{"formula": "η-manganese(II) nitride", "case": "Pt substituting for Mn (5-fold site), sublattice concentration 1/24", "xc": "r²SCAN", "lattice constant a [Å]": 2.978, "lattice constant c [Å]": 12.08, "mean distance from the doped site to its 5 nearest neighbours [Å]": 2.448, "change in volume per atom [%]": 1.658}
{"formula": "monoclinic In5Ga3As8", "sg": "Pm, no. 6", "xc": "r²SCAN", "lattice constant a [Å]": 7.292, "lattice constant b [Å]": 4.196, "lattice constant c [Å]": 13.93}
{"formula": "cubic Mg2RhAu", "sg": "Fm-3m, no. 225", "xc": "r²SCAN", "lattice constant a [Å]": 6.324, "density [g/cm³]": 9.153, "mean distance to the nearest neighbour [Å]": 2.738, "shortest distance between two atoms [Å]": 2.738}
{"formula": "orthorhombic ScHfIr2", "sg": "Immm, no. 71", "xc": "r²SCAN", "lattice constant a [Å]": 4.417, "lattice constant b [Å]": 4.420, "lattice constant c [Å]": 6.960, "density [g/cm³]": 14.86, "mean distance to the nearest neighbour [Å]": 2.811, "mean distance from Sc to its 14 nearest neighbours [Å]": 2.997}
{"formula": "tetragonal ZrWO4", "sg": "I4_1/amd, no. 141", "xc": "r²SCAN", "lattice constant a [Å]": 4.969, "lattice constant c [Å]": 10.11}
{"formula": "monoclinic vanadium tetraphosphide", "sg": "C2/m, no. 12", "xc": "r²SCAN", "lattice constant a [Å]": 9.979, "lattice constant b [Å]": 3.205, "lattice constant c [Å]": 5.136, "density [g/cm³]": 3.735, "mean distance to the nearest neighbour [Å]": 2.241, "β of the conventional cell [°]": 108.8}
{"formula": "trigonal MgLa3Al2", "sg": "P-3m1, no. 164", "case": "Zr substituting for La (next to 4 Al and 4 Mg), sublattice concentration 1/18", "xc": "r²SCAN", "lattice constant a [Å]": 5.423, "lattice constant c [Å]": 13.27, "mean distance from the doped site to its 8 nearest neighbours [Å]": 3.025, "change in volume per atom [%]": -2.279}
{"formula": "24R-SiC", "sg": "R3m", "case": "Li substituting for Si (site 4 of 8), 12.5% Li", "xc": "r²SCAN", "lattice constant a [Å]": 3.074, "lattice constant c [Å]": 63.23, "mean distance from the doped site to its 4 nearest neighbours [Å]": 2.220, "change in volume per atom [%]": 4.309}
{"formula": "YSc6GaN8", "sg": "Pmm2", "xc": "r²SCAN", "lattice constant a [Å]": 4.534, "lattice constant b [Å]": 4.546, "lattice constant c [Å]": 9.054}
{"formula": "scheelite lutetium orthovanadate", "case": "Dy substituting for Lu, sublattice concentration 1/4", "xc": "GGA-PBEsol", "lattice constant a [Å]": 4.968, "lattice constant c [Å]": 10.99, "mean distance from the doped site to its 8 nearest neighbours [Å]": 2.341, "change in volume per atom [%]": 1.033}
{"formula": "CaAuP", "sg": "P63/mmc", "case": "As substituting for P, 1 in 8", "xc": "r²SCAN", "lattice constant a [Å]": 4.283, "lattice constant c [Å]": 7.953, "mean distance from the doped site to its 3 nearest neighbours [Å]": 2.563, "change in volume per atom [%]": 0.977}
{"formula": "monoclinic YZr5Ti6Ir6", "sg": "Cm, no. 8", "case": "intermediate pair", "xc": "r²SCAN", "lattice constant a [Å]": 9.006, "lattice constant b [Å]": 16.24, "lattice constant c [Å]": 9.009, "shortest distance between the two Y atoms [Å]": 5.254}
{"formula": "Mg2HgS3", "sg": "Fdd2", "case": "Cd substituting for Hg, 25% Cd", "xc": "HSE", "lattice constant a [Å]": 8.113, "lattice constant b [Å]": 24.34, "lattice constant c [Å]": 11.50, "mean distance from the doped site to its 4 nearest neighbours [Å]": 2.545, "change in volume per atom [%]": -0.124}
{"formula": "tetragonal FeCoPd4", "sg": "P4/mmm, no. 123", "xc": "r²SCAN", "lattice constant a [Å]": 2.728, "lattice constant c [Å]": 11.28, "density [g/cm³]": 10.69, "mean distance to the nearest neighbour [Å]": 2.627, "shortest distance between two atoms [Å]": 2.619}
{"formula": "trigonal Fe5Co7", "sg": "P3m1, no. 156", "case": "Mn substituting for Co (site 7 of 7), doped with 14.3% manganese", "xc": "r²SCAN", "lattice constant a [Å]": 2.515, "lattice constant c [Å]": 25.42, "mean distance from the doped site to its 12 nearest neighbours [Å]": 2.583, "change in volume per atom [%]": 2.522}
{"formula": "triclinic SrV2P4O14", "sg": "P-1, no. 2", "case": "As substituting for P (site 1 of 2), sublattice concentration 1/8", "xc": "GGA-PBEsol", "lattice constant a [Å]": 4.832, "lattice constant b [Å]": 7.185, "lattice constant c [Å]": 7.786, "mean distance from the doped site to its 4 nearest neighbours [Å]": 1.698, "change in volume per atom [%]": 0.575}
{"formula": "hexagonal TaNb2MoS8", "sg": "P-6m2, no. 187", "xc": "rVV10", "lattice constant a [Å]": 3.333, "lattice constant c [Å]": 24.66}
{"formula": "Cu3AsS4", "sg": "P-43m", "case": "Se substituting for As, 1 in 4", "xc": "r²SCAN", "lattice constant a [Å]": 5.277, "mean distance from the doped site to its 4 nearest neighbours [Å]": 2.458, "change in volume per atom [%]": 0.991}
{"formula": "hexagonal FeGe", "sg": "P6/mmm", "case": "Nb substituting for Ge (site 2 of 2), 1 in 18", "xc": "GGA-PBEsol", "lattice constant a [Å]": 4.906, "lattice constant c [Å]": 3.991, "mean distance from the doped site to its 6 nearest neighbours [Å]": 2.513, "change in volume per atom [%]": 0.749}
{"formula": "hexagonal lithium peroxide", "sg": "P6_3/mmc, no. 194", "case": "Ta substituting for Li (site 2 of 2), sublattice concentration 1/16", "xc": "GGA-PBEsol", "lattice constant a [Å]": 3.011, "lattice constant c [Å]": 8.752, "mean distance from the doped site to its 6 nearest neighbours [Å]": 2.023, "change in volume per atom [%]": 7.519}
{"formula": "monoclinic Ba2InTe4", "sg": "P2_1/m, no. 11", "xc": "r²SCAN", "lattice constant a [Å]": 8.370, "lattice constant b [Å]": 6.833, "lattice constant c [Å]": 9.966, "density [g/cm³]": 5.496, "mean distance to the nearest neighbour [Å]": 3.004, "β of the conventional cell [°]": 107.4}
{"formula": "hexagonal Zr5GeSb3", "sg": "P6_3/mcm, no. 193", "xc": "r²SCAN", "lattice constant a [Å]": 8.669, "lattice constant c [Å]": 5.863}
{"formula": "ScTa4Fe5", "sg": "P4/mmm", "xc": "GGA-PBEsol", "lattice constant a [Å]": 3.026, "lattice constant c [Å]": 15.26, "density [g/cm³]": 12.45, "mean distance to the nearest neighbour [Å]": 2.606, "shortest distance between two atoms [Å]": 2.558}
{"formula": "orthorhombic WAlO4", "sg": "Cmmm, no. 65", "case": "Lu substituting for W, sublattice concentration 1/4", "xc": "r²SCAN", "lattice constant a [Å]": 6.416, "lattice constant b [Å]": 6.538, "lattice constant c [Å]": 2.967, "mean distance from the doped site to its 6 nearest neighbours [Å]": 2.136, "change in volume per atom [%]": 4.772}